DFT results

| Crystal | Space group | Case | Method | Electron work function [eV] |
|---|---|---|---|---|
| WTi2O6 | P-31m | (10-10) facet, slab thickness = 8.6 Å | PBEsol | 3.32 |
| CoPt2Ni | R-3m | (11-20) surface, 8.0 Å film | PBEsol | 5.03 |